Simulation summary

| compound | symmetry | system | functional | remark | result |
|---|---|---|---|---|---|
| Ta₅As₄ | I4/m | r2SCAN structure | HSE06 | - | areal ballistic conductance for transport normal to the (001) plane 0.319 ×10¹⁵ S/m²; areal ballistic conductance for transport normal to the (100) plane 0.190 ×10¹⁵ S/m²; areal ballistic conductance for transport normal to the (110) plane 0.188 ×10¹⁵ S/m²; areal ballistic conductance for transport normal to the (101) plane 0.307 ×10¹⁵ S/m²; areal ballistic conductance for transport normal to the (111) plane 0.297 ×10¹⁵ S/m² |
| gas-phase dissociative ionization e⁻ + TaCl(NMe2) → TaCl + NMe2⁺ + 2 e⁻ | - | - | PBE0-D3(BJ)//ωB97X-D3(BJ) | not checked against measurements; a ground state's spin is unsure; the ion is taken intact, though it has a lower isomer | thermochemical threshold at 0 K 12.99 eV |